Simulation summary

formula; space group; theory; remark; result
C3Sb5As; Cmm2; r2SCAN+rVV10; -; formation energy from the elements 0.65 eV atom⁻¹
InSc3Se4; R-3m; r2SCAN+rVV10; -; formation energy from the elements -1.60 eV atom⁻¹
Cm2Zr2O7; Fd-3m; r²SCAN; -; atomic volume 13.8 A^3/atom
Pd6MnBa; Fm-3m; r²SCAN; -; magnetic moment per atom 0.00 μ_B/atom
FeNiHTeO6; P1; r2SCAN+U; not an altermagnet; "transport spin polarization for the optimal current direction 0.00 %; max. AM spin splitting 0.00 eV; average AM spin splitting 0.000 eV"
VAsO4F; P212121; r2SCAN+U+rVV10; -; "maximum local moment m_max 0.77 μB; volume magnetization μ_0M 0.12 T; min(E_non-FM) − E_FM 1 meV per magnetic atom"
Fe3Mn; Pm-3m; r²SCAN; -; formation energy from the elements 0.11 eV atom⁻¹
AgMo6C; Cm; r²SCAN; -; formation energy from the elements 0.02 eV atom⁻¹